DFT results

Compound; Symmetry; System; Theory; Remark; Result
Y₃FeO₆ (110) surface; Cmc2₁; slab: large; the study of adsorption in HSE06+D4 (starting from r2SCAN's structures); -; adsorption energy of H by HSE06+D4 -0.29 eV
KMn₂Fe₈GaAs₄; P4/m; -; r²SCAN; -; volume 15.7 Å³ per atom
ZnAlSbTe; Pmn2₁; -; HSE; -; "calculated least direct gap 2.22 eV; calculated band gap with spin-orbit coupling 1.96 eV"
NiBO₃; R3̄; -; r2SCAN+U; -; net magnetic moment 0.20 μB per atom
CaAl₂Te₄; I422; -; r2SCAN+rVV10; -; net magnetic moment 0.00 μB per atom
K₂Sr₈Te₉; R3̄m; -; vdW-DF-cx; -; formation energy -1.62 eV per atom
In₁₅GaN₁₆; I4̄3m; -; HSE; -; calculated band gap 0.60 eV
CaSiTeO₆; P6̄c2; -; HSE; -; calculated band gap 5.35 eV
MgCuAs (111) surface; P4/nmm; -; r²SCAN; -; ionization potential 4.44 eV
Gd₂Pd₂O₇; P2₁; -; r²SCAN; the magnetic order is undecided; net magnetic moment 0.00 μB per atom
W₃Te₂Se₄; C2/m; -; r²SCAN; -; "density 8.34 g/cm³; energy above competing phases 46 meV/atom; cohesive energy 4.69 eV/atom; states at Fermi level 0.17 per eV per atom"
RhSn; P2₁3; -; r²SCAN; -; "shear modulus 63 GPa; Young's modulus 166 GPa"
AgBiS₂ (102) surface; P4/mmm; -; r2SCAN+rVV10; perhaps lowered by a distortion; surface energy 0.48 J/m²
Ba2LuZrHO5; I4mm; -; HISS; -; "calculated band gap by HISS 5.55 eV; calculated excess of the least direct gap over the band gap by HISS 0.50 eV"
Re₂B; I4/mcm; -; r²SCAN; -; net magnetic moment 0.00 μB per atom
Cu₂CdSiS₄; I4̄2m; S-site vacancy (V_S); the study of a defect in HSE06 (with r2SCAN+rVV10's lattice and size correction); -; "defect's acceptor level by HSE06, above the valence-band top 2.18 eV; distance of the anion vacancy's deepest level from a band edge, by HSE06 0.20 eV; defect's donor level by HSE06, below the conduction-band bottom 2.19 eV"